{"compound": "CHOH adsorbed on the Mo(110) surface precovered with 7.1 × 10^14 CO/cm²", "system": "1.12 nm² cell", "method": "r2SCAN+rVV10//rev-vdW-DF2", "remark": "the same calculation in rev-vdW-DF2 missed its lab check on clean surfaces; an adsorbed state may be short-lived", "ΔΔE_ads vs. clean surface (positive = weaker binding) [eV]": 0.09}